Simulation summary

## TiO2 (rutile), (001) film strained to take up 50% of its lattice mismatch with SnO2, single-domain I-4 phase, ideal rutile frame with a ≤ b, at 0 K and constant strain
r2SCAN+rVV10 with PBEsol's Born charges and ε∞ results
remark: this method missed its lab check; its symmetry isn't settled; undoped rutile TiO2 comes out much too soft
⟨εs⟩: 211
total (electronic + ionic) out-of-plane dielectric constant: 304
static εr (E ∥ a): 164
static relative permittivity along the b axis: 164
c-axis static dielectric constant: 304

## *CH2CH + *O → *CH2C + *OH on Ru(10-11)
rev-vdW-DF2 results
remark: this method missed its lab check
activation energy relative to the separately adsorbed reactants: 1.12 eV

## the reaction Ti(Cp)* + H* → Ti* + CpH* on Si-terminated C49-TiSi2(021) (axes a < c < b)
r2SCAN+rVV10//rev-vdW-DF2 results
remark: this method puts whole depositions too far uphill
reaction energy for separately adsorbed reactants and products: 1.95 eV

## the Σ83 (735)[11-2] symmetric tilt grain boundary in bcc W
PBEsol + Landauer transport results
remark: the same calculation in r2SCAN missed its lab check
RA product: 1.23 fΩ m²
average reflection probability R: 53.0 %
Landauer–Büttiker conductance per unit area: 0.4301 ×10¹⁵ S/m²

## bare Ir(111), N atom (bonded to 2 C and Si, and to Ir of the surface) of intact adsorbed SiMe3(NMe2), coverage 0.98 per nm²
PBEsol ΔSCF on r2SCAN+rVV10 geometries results
remark: its lab check passed, but had no case like this
binding energy of the N 1s photoemission line (zero at the Fermi level, calibrated using one measured line): 399.21 eV

## reaction Rh(hfac)(CO)2(g) + 7/2 O3(g) → Rh(s) + 5/2 CF2O(g) + 1/2 CO2(g) + 4 CO(g) + 7/2 O2(g) + HF(g), hfac: hexafluoroacetylacetonate
rev-vdW-DF2 results
remark: this method missed its lab check, putting depositions too far uphill
E_elec(products) − E_elec(reactants): -8.27 eV
reaction Gibbs energy at 200 °C with all gaseous species at partial pressures of 1 bar: -13.81 eV
reaction Gibbs energy at 300 °C with all gaseous species at partial pressures of 1 bar: -14.89 eV
reaction Gibbs energy at 400 °C with all gaseous species at partial pressures of 1 bar: -15.96 eV

## dissociative electron attachment to gas-phase Ge2H6 yielding GeH2(GeH3)⁻ + H
PBE0-D3(BJ)//ωB97X-D3(BJ) results
remark: not checked against measurements
minimum energy thermochemically required for the reaction at 0 K: 1.33 eV

## disordered RuO2 layer on Ru(0001), with 3.8 OH per nm² (a model of ruthenium's native oxide), reaction OH* + BuSH → SBu* + H2O (BuSH = butanethiol), 1.57 nm² cell
r2SCAN+rVV10 results
remark: one patch of a glass that a learned potential made; other bonds change too
interatomic distance across the newly formed Ru–S bond in the relaxed product: 2.47 Å